- PbSb2O6-type CaSb2O6 (space group P-31m), -4.5% biaxial strain in the (0001) plane: PBEsol frequency of the lowest Γ-point optical mode (negative values denote imaginary frequencies) 128.6 cm-1, Tr(κL)/3 at 300 K 10.68 W/(m·K), 300 K lattice thermal conductivity (LTC) transverse to the c axis 12.62 W/(m·K), lattice thermal conductivity parallel to c (300 K) 6.795 W/(m·K), κl,avg (300 K, no isotope scattering) 10.77 W/(m·K)
- B2NP (space group R3m), -0.75% (0001) biaxial strain: SevenNet-l3i5 (machine-learned potential) frequency of the lowest Γ-point optical mode (negative values denote imaginary frequencies) 178.4 cm-1
- wurtzite CdS (space group P6_3mc), sheared by +1.5% between the [0001] and [1-100] axes: PET-OMat-S+D3(BJ) (machine-learned potential) frequency of the lowest Γ-point optical mode (negative values denote imaginary frequencies) 40.55 cm-1, Tr(κL)/3 at 300 K 11.66 W/(m·K), 300 K lattice thermal conductivity (LTC) transverse to the c axis 11.00 W/(m·K), lattice thermal conductivity parallel to c (300 K) 13.00 W/(m·K), κl,avg (300 K, no isotope scattering) 12.24 W/(m·K); vs observed: unstrained CdS (P63mc): thermal conductivity 20 W/(m K) (along c, 300 K); unstrained CdS (greenockite, P63mc): thermal conductivity 14 W/(m K) (in the basal plane); unstrained CdS (wurtzite, P63mc): thermal conductivity 0.16 W/(cm K) (298 K)
- HfMoGe2 (space group Imm2): HSE06 frequency of the lowest Γ-point optical mode (negative values denote imaginary frequencies) 79.58 cm-1
- Ca6AgAuSn4 (space group I4/mmm): PET-OMat-S (machine-learned potential) frequency of the lowest Γ-point optical mode (negative values denote imaginary frequencies) 36.55 cm-1
- Na2SrOsO6 (space group Fm-3m): PBEsol frequency of the lowest Γ-point optical mode (negative values denote imaginary frequencies) -142.3 cm-1, birefringence (ne − no) 0.000
- Sr2IrRuFe2Ge4 (space group C222): PBEsol frequency of the lowest Γ-point optical mode (negative values denote imaginary frequencies) 72.99 cm-1
- Ca4Mg2Sb3As (space group Cm): PBEsol frequency of the lowest Γ-point optical mode (negative values denote imaginary frequencies) 62.83 cm-1
- ordered In0.6Al0.4As (space group R3m), at a pressure of 3 GPa: PBEsol frequency of the lowest Γ-point optical mode (negative values denote imaginary frequencies) 30.87 cm-1
- YZrSn4 (space group F-43m): PET-MAD-S 1.6 (machine-learned potential) frequency of the lowest Γ-point optical mode (negative values denote imaginary frequencies) -84.16 cm-1
- Hf2Zr2As (space group P-3m1): SevenNet-l3i5 (machine-learned potential) frequency of the lowest Γ-point optical mode (negative values denote imaginary frequencies) 67.69 cm-1
- BiScS3 (space group P2_1/m): MACE-MPA-0 (machine-learned potential) frequency of the lowest Γ-point optical mode (negative values denote imaginary frequencies) 42.15 cm-1